When interstitial Zr in diamond cubic Si in Fd-3m (charge 0, spin 1, about C3v symmetry, nucleus: Si with 4 Si at 2.34 to 2.47 Å and 1 Zr at 2.78 Å, 2.78 Å from the atom with the most spin, mean of 3 alike) is calculated with DFT-HSE06 (remark: the ground state is unsure; not fully relaxed; the isotropic part lacks core polarization), the ²⁹Si A-tensor principal component of least magnitude is 3.13 MHz, the intermediate-magnitude principal value of the ²⁹Si hyperfine tensor is 4.02 MHz and the largest-magnitude principal value of the ²⁹Si hyperfine tensor is -14.4 MHz.
We ran DFT-HSE06 on a F–vacancy defect pair (F_C–V_Si) in 4H-CSi (4H polytype, charge +2, spin 3/2, on the hexagonal site of Si and the quasi-cubic site of C, about Cs symmetry, nucleus: Si with 4 C at 1.84 to 1.89 Å, 1.84 Å from the atom with the most spin) (remark: a state with opposed spins is lower; not HSE06's ground state; the isotropic part lacks core polarization) and found that its ²⁹Si A-tensor principal component of least magnitude is 11.3 MHz, its intermediate-magnitude principal value of the ²⁹Si hyperfine tensor is 11.7 MHz and its largest-magnitude principal value of the ²⁹Si hyperfine tensor is 12.4 MHz.
When a Ti–H defect pair (Ti_Si–H_i) in β-N4Si3 (charge 0, spin 1/2, about Cs symmetry, nucleus: Si with 4 N at 1.67 to 1.78 Å, 2.81 Å from the atom with the most spin) is calculated with DFT-HSE06 (remark: the isotropic part lacks core polarization), the ²⁹Si A-tensor principal component of least magnitude is -35.3 MHz, the intermediate-magnitude principal value of the ²⁹Si hyperfine tensor is -36.1 MHz and the largest-magnitude principal value of the ²⁹Si hyperfine tensor is -39.1 MHz.
We ran DFT-HSE06 on an As–C defect pair (As_Si–C_O) in low quartz (O2Si) (charge 0, spin 1/2, about C1 symmetry, nucleus: Si with 4 O at 1.60 to 1.64 Å, 2.81 Å from the atom with the most spin) (remark: the isotropic part lacks core polarization) and found that its ²⁹Si A-tensor principal component of least magnitude is -42.6 MHz, its intermediate-magnitude principal value of the ²⁹Si hyperfine tensor is -42.9 MHz and its largest-magnitude principal value of the ²⁹Si hyperfine tensor is -53.4 MHz.